DFT results

We ran r2SCAN on tetragonal Pd1 Se1 (No. 131) and found that its E$_{f}$ is -0.36 eV atom⁻¹. When Ba3In2Bi3Sb (Cm) is calculated with MACE-MPA-0 (machine-learned potential), the E$_{f}$ is -0.67 eV atom⁻¹. We ran r2SCAN on monoclinic Au2 Ba8 P2 S2 Se1 Te1 (No. 6) and found that its E$_{f}$ is -1.65 eV atom⁻¹. When monoclinic Co2 Ni1 Rh1 W2 (No. 5) is calculated with SevenNet-l3i5 (machine-learned potential), the E$_{f}$ is -0.09 eV atom⁻¹. When Pt2Ni12Si7 (P-6) is calculated with SOGGA (remark: doubtful: it includes the strain energy of another functional's geometry), the E$_{f}$ is -0.65 eV atom⁻¹. When a sheet of monoclinic Hf1 Ta2 Te6 (No. 12) (1-layer) is calculated with HSE06+D3(BJ) (remark: doubtful: it includes the strain energy of another functional's geometry), the E$_{f}$ is -0.35 eV atom⁻¹. When Ti2PtAl3 (P63/mmc) is calculated with BEEF-vdW (remark: doubtful), the E$_{f}$ is -0.65 eV atom⁻¹. We ran GAM on Ba2Ru3O10 (C2/m) (remark: doubtful: it includes the strain energy of another functional's geometry) and found that its E$_{f}$ is -1.14 eV atom⁻¹. We ran MS-B86bl on MgTiZn (P4/nmm) (remark: doubtful: it includes the strain energy of another functional's geometry) and found that its E$_{f}$ is -0.11 eV atom⁻¹. When tetragonal Ge2 Ni1 Y1 Zn1 (No. 119) is calculated with r²SCAN+rVV10, the E$_{f}$ is -0.62 eV atom⁻¹. We ran HSE06 on orthorhombic Al5 Ni1 Pd1 Sr1 (No. 44) (remark: doubtful: it includes the strain energy of another functional's geometry) and found that its E$_{f}$ is -0.62 eV atom⁻¹. When tetragonal Au1 P4 Sn5 (No. 139) is calculated with r²SCAN+SOC (remark: doubtful: it includes the strain energy of another functional's geometry), the E$_{f}$ is -0.01 eV atom⁻¹. When TlCoBiCl6 (P312) is calculated with PET-OMat-S (machine-learned potential), the E$_{f}$ is -1.05 eV atom⁻¹. When triclinic Cs1 Rb1 Se6 (No. 1) is calculated with MS-B86bl (remark: doubtful: it includes the strain energy of another functional's geometry), the E$_{f}$ is -0.54 eV atom⁻¹. We ran PBEsol on V5Ru6Si (Cmmm) and found that its E$_{f}$ is -0.37 eV atom⁻¹. When orthorhombic Al2 Ga1 La1 Pd1 (No. 44) is calculated with r²SCAN+SOC, the E$_{f}$ is -0.75 eV atom⁻¹. When monoclinic As2 Ba6 Pt1 (No. 12) is calculated with rMS-RPBEl (remark: doubtful: it includes the strain energy of another functional's geometry), the E$_{f}$ is -0.80 eV atom⁻¹. When tetragonal Ir8 Nb1 (No. 139) is calculated with PBEsol, the E$_{f}$ is -0.23 eV atom⁻¹. When orthorhombic Bi3 Sb1 Se1 Te5 (No. 44) is calculated with OFR2 (remark: doubtful: it includes the strain energy of another functional's geometry), the E$_{f}$ is -0.06 eV atom⁻¹. When BeHgS2 (I-42d) is calculated with PBEsol+D3(BJ) (remark: doubtful: it includes the strain energy of another functional's geometry), the E$_{f}$ is -0.70 eV atom⁻¹. We ran HSE06 on NaSr3PbB3N6 (R-3m) and found that its E$_{f}$ is -0.83 eV atom⁻¹. We ran HSE06 on a sheet of YCuMnTe3 (Cmcm) (1 layer) (remark: doubtful: it includes the strain energy of another functional's geometry) and found that its E$_{f}$ is -0.92 eV atom⁻¹. We ran PET-OMat-S (machine-learned potential) on LaNiZn (P-62m) and found that its E$_{f}$ is -0.41 eV atom⁻¹. When a sheet of monoclinic Pt1 S6 Sn2 (No. 12) (1-layer) is calculated with MACE-MPA-0+D3(BJ) (machine-learned potential), the E$_{f}$ is -0.41 eV atom⁻¹.